At the DD-PBE0 on HSE06 geometries level, the point defect Zr_Hf in hafnium oxide (Pca2₁, #29) (charge -1, spin 1/2, about C1 symmetry, nucleus: Hf with 7 O at 2.06 to 2.22 Å, 3.51 Å from the atom with the most spin) (remark: hardly checked against measurements for such a metal; the electron may be partly the host's own; the isotropic part lacks core polarization) shows a Hf-177 isotropic HFCC of 25.4 MHz and an axial part (A∥ − A_iso)/2 of the ¹⁷⁷Hf hyperfine tensor of -0.75 MHz.